| Compound | Space group | Case | Theory | Remark | Result |
|---|---|---|---|---|---|
| hexagonal GaN | - | pair made of a vacant gallium site and a vacant nitrogen site (VGa–VN), charge +3, spin 3/2, about Cs symmetry, nucleus: Ga with 4 N at 1.93 to 1.94 Å, 1.94 Å from the atom with the most spin, mean of 2 alike, the lower in isotropic coupling's size of 2 such | DD-PBE0 on HSE06 geometries | a state with opposed spins is lower; the ground state is unsure; the sign means little, as η is near 1 | quadrupole coupling eQVzz/h of ⁶⁹Ga -8.93 MHz |
| beta-Ga2O3 | C2/m | C on O's site next to N on O's site, charge 0, spin 1/2, on the O site with 3 Ga at a mean 1.87 Å and the O site with 3 Ga at a mean 1.87 Å, about Cs symmetry, nucleus: Ga with 5 O at 1.95 to 2.21 Å and 1 C at 2.01 Å, 2.01 Å from the atom with the most spin | DD-PBE0 on HSE06 geometries | this charge is never the stable one | quadrupole coupling eQVzz/h of ⁶⁹Ga -43.3 MHz; net spin on the atom (in its Voronoi cell) -0.003 electrons |